hybrid DFT (HSE06) predicts that In2HfSiO7 (Cm, No. 8) has a unit-cell edge length a of 6.589 Å, a unit-cell edge length b of 8.839 Å, a c of 5.234 Å, a mass per unit volume of 6.094 g cm⁻³, a nearest-neighbor distance averaged over all atoms of 1.829 Å and a conventional unit cell angle β of 101.4 °.
DFT (r2SCAN) gives Al substituting for Be in K2SrBe2F8 (R-3m) (1 in 8) a unit-cell edge length a of 5.448 Å, a c of 20.60 Å, a ⟨d_NN⟩ (dopant site, 4-fold coordination) of 1.704 Å and a per-atom volume change ΔV/V_0 of 3.854 %.
DFT (r2SCAN) gives InSn3Te4 (P4/mmm, No. 123) a unit-cell edge length a of 4.472 Å and a c of 12.74 Å.
DFT (r2SCAN) predicts that TiNbCAs (P-6m2, No. 187) has a unit-cell edge length a of 3.275 Å and a c of 11.86 Å.
DFT (r2SCAN) predicts that Cu6ZnAl (P-6m2, No. 187) has a unit-cell edge length a of 5.139 Å and a c of 4.203 Å.
DFT (r2SCAN) predicts that germanium incorporated on the indium sublattice in Mg3In (P63/mmc, No. 194) (1 in 12) has a unit-cell edge length a of 6.269 Å, a c of 5.171 Å, a ⟨d_NN⟩ (dopant site, 12-fold coordination) of 3.102 Å and a per-atom volume change ΔV/V_0 of -0.832 %.
Experiment gives LaFeO3 (orthorhombic perovskite, Pbnm setting, Pnma) a density of 6.656 g/cm³ (X-ray density). DFT (r2SCAN) gives rhombohedral LaFeO3 a unit-cell edge length a of 5.606 Å, a c of 13.42 Å, a mass per unit volume of 6.621 g cm⁻³, a nearest-neighbor distance averaged over all atoms of 2.086 Å and a mean bond length at the La site for 9-fold coordination of 2.659 Å.
DFT (r2SCAN) gives La5Ag2Sb (I4/mcm, No. 140) a unit-cell edge length a of 8.601 Å and a c of 13.48 Å.
hybrid DFT (HSE06) gives As substituting for P in LiBaPO4 (Cc) (1 in 6) a unit-cell edge length a of 5.171 Å, a unit-cell edge length b of 8.907 Å, a c of 8.719 Å, a ⟨d_NN⟩ (dopant site, 4-fold coordination) of 1.678 Å and a per-atom volume change ΔV/V_0 of 1.521 %.
r²SCAN+D3(BJ) gives Hf2PSe2 (C2/m, No. 12) a unit-cell edge length a of 6.388 Å, a unit-cell edge length b of 3.689 Å, a c of 9.447 Å, a mass per unit volume of 8.358 g cm⁻³, a nearest-neighbor distance averaged over all atoms of 2.625 Å and a mean bond length at the Se site for 3-fold coordination of 2.655 Å.
DFT (r2SCAN) gives Ca2YAgSe4 (P2/m) a unit-cell edge length a of 7.151 Å, a unit-cell edge length b of 4.163 Å and a c of 7.162 Å.
DFT (PBEsol) predicts that Ti substituting for Cr in CrRh3 (Pm-3m) (1 in 8) has a unit-cell edge length a of 3.747 Å, a ⟨d_NN⟩ (dopant site, 12-fold coordination) of 2.676 Å and a per-atom volume change ΔV/V_0 of 0.584 %.
DFT (r2SCAN) predicts that VMo4 (R-3m) has a unit-cell edge length a of 4.405 Å, a c of 13.50 Å, a mass per unit volume of 9.544 g cm⁻³, a nearest-neighbor distance averaged over all atoms of 2.684 Å and a separation of the closest pair of atoms of 2.681 Å.
r²SCAN+D3(BJ) predicts that nitrogen incorporated on the sulfur sublattice (site 5 of 7) in W3Mo2S7Se3 (Cm, No. 8) (1 in 14) has a unit-cell edge length a of 23.99 Å, a unit-cell edge length b of 3.200 Å, a c of 7.272 Å, a ⟨d_NN⟩ (dopant site, 3-fold coordination) of 2.001 Å and a per-atom volume change ΔV/V_0 of -0.772 %.
DFT (r2SCAN) gives chlorine incorporated on the carbon sublattice (site 1 of 2) in Zr4NiC3 (P63/mmc, No. 194) (1 in 18) a unit-cell edge length a of 3.360 Å, a c of 23.60 Å, a ⟨d_NN⟩ (dopant site, 6-fold coordination) of 2.578 Å and a per-atom volume change ΔV/V_0 of 1.554 %.
DFT (r2SCAN) predicts that Y4ScSe4 (I4/m) has a unit-cell edge length a of 8.828 Å, a c of 5.718 Å, a mass per unit volume of 5.340 g cm⁻³, a nearest-neighbor distance averaged over all atoms of 2.775 Å and a separation of the closest pair of atoms of 2.723 Å.
DFT (r2SCAN) predicts that RuRh (P-3m1, No. 164) has a unit-cell edge length a of 2.707 Å, a c of 8.589 Å, a mass per unit volume of 12.43 g cm⁻³, a nearest-neighbor distance averaged over all atoms of 2.621 Å and a separation of the closest pair of atoms of 2.589 Å.
Measurements on PdSe2 (distorted pyrite-type orthorhombic, Pbca) find a density of 6.77 g/cm³. DFT (r2SCAN) gives PdSe2 (Pa-3, No. 205) a unit-cell edge length a of 6.237 Å, a mass per unit volume of 7.236 g cm⁻³, a nearest-neighbor distance averaged over all atoms of 2.468 Å and a mean bond length at the Se site for 4-fold coordination of 2.561 Å.
DFT (r2SCAN) gives Bi substituting for Si (next to 7 Co and 1 Pt) in Co3Pt2NiSi3 (P3m1) (1 in 12) a unit-cell edge length a of 3.848 Å, a c of 9.464 Å, a ⟨d_NN⟩ (dopant site, 8-fold coordination) of 2.521 Å and a per-atom volume change ΔV/V_0 of 3.080 %.
DFT (r2SCAN) predicts that barium incorporated on the rubidium sublattice in RbKCa2Sb2 (P4mm, No. 99) (1 in 4) has a unit-cell edge length a of 5.298 Å, a c of 8.474 Å, a ⟨d_NN⟩ at the dopant site of 3.607 Å and a per-atom volume change ΔV/V_0 of -1.687 %.
DFT (PBEsol) gives a (100)-oriented film of TiPt5 (about 10 Å thick) a unit-cell edge length a of 3.937 Å, a unit-cell edge length b of 11.74 Å, a nearest-neighbor distance averaged over all atoms of 2.659 Å and a thickness d from the bottommost to the topmost atom of 7.614 Å.
r²SCAN+D3(BJ) gives palladium incorporated on the tantalum sublattice (site 1 of 2) in 6R-TaS2 (1 in 8) a unit-cell edge length a of 3.363 Å, a c of 35.68 Å, a ⟨d_NN⟩ (dopant site, 6-fold coordination) of 2.470 Å and a per-atom volume change ΔV/V_0 of 0.911 %.
DFT (r2SCAN) predicts that MgHf3Pd12 (P4/mmm, No. 123) has a unit-cell edge length a of 3.973 Å and a c of 15.87 Å.
DFT (r2SCAN) gives LaPdZn (Pnma, No. 62) a unit-cell edge length a of 7.153 Å, a unit-cell edge length b of 4.488 Å and a c of 8.031 Å.
DFT (PBEsol) predicts that yttrium incorporated on the strontium sublattice (16-fold site) in Sr3Ag11 (C2/m, No. 12) (1 in 6) has a unit-cell edge length a of 14.41 Å, a unit-cell edge length b of 9.674 Å, a c of 4.568 Å, a ⟨d_NN⟩ (dopant site, 16-fold coordination) of 3.328 Å and a per-atom volume change ΔV/V_0 of -1.476 %.
DFT (r2SCAN) predicts that Cl substituting for Ge in hexagonal-diamond Ge (P63/mmc) (1 in 36) has a unit-cell edge length a of 3.987 Å, a c of 6.728 Å, a ⟨d_NN⟩ (dopant site, 4-fold coordination) of 2.776 Å and a per-atom volume change ΔV/V_0 of 1.536 %.
r²SCAN+D3(BJ) predicts that MgSnO2 (Aem2, No. 39) has a unit-cell edge length a of 10.16 Å, a unit-cell edge length b of 4.360 Å and a c of 4.880 Å.
DFT (r2SCAN) gives antimony incorporated on the tin sublattice (site 5 of 5) in ordered Si0.5Sn0.5 (Cm, No. 8) (1 in 15) a unit-cell edge length a of 7.426 Å, a unit-cell edge length b of 4.268 Å, a c of 17.41 Å, a ⟨d_NN⟩ (dopant site, 4-fold coordination) of 2.714 Å and a per-atom volume change ΔV/V_0 of 0.534 %.
DFT (r2SCAN) gives cadmium incorporated on the nickel sublattice in HfNi2Si2 (I4/mmm, No. 139) (1 in 10) a unit-cell edge length a of 3.742 Å, a c of 9.831 Å, a ⟨d_NN⟩ (dopant site, 4-fold coordination) of 2.460 Å and a per-atom volume change ΔV/V_0 of 3.197 %.
DFT (r2SCAN) predicts that Ti6HfCN6 (R3m, No. 160) has a unit-cell edge length a of 3.042 Å and a c of 51.90 Å.
r²SCAN+D3(BJ) predicts that ZnC (P63/mmc, No. 194) has a unit-cell edge length a of 2.476 Å and a c of 19.56 Å.
DFT (r2SCAN) predicts that Rh4Co (C2/m, No. 12) has a unit-cell edge length a of 8.820 Å, a unit-cell edge length b of 2.670 Å, a c of 6.518 Å, a mass per unit volume of 11.74 g cm⁻³, a nearest-neighbor distance averaged over all atoms of 2.622 Å and a conventional unit cell angle β of 119.8 °.